Computed values

According to r²SCAN+U shifted to the HSE06 gap, Li₄GdUO₆ in C2 has a long-wavelength refractive index of 1.92, a high-frequency dielectric constant of 3.69, a n at 589 nm of 1.96, an optical birefringence (λ → ∞) of 0.104, a birefringence at 589 nm of 0.113 and a V-number of 35.

At the r²SCAN+U shifted to the HSE06 gap level, BaMo₆O₁₀ in Pnma shows a long-wavelength refractive index of 3.13, a high-frequency dielectric constant of 9.82, a n at 589 nm of 3.29, an optical birefringence (λ → ∞) of 0.402, a birefringence at 589 nm of 0.226 and a direct optical absorption onset E_onset at 1 μm⁻¹ of 1.03 eV.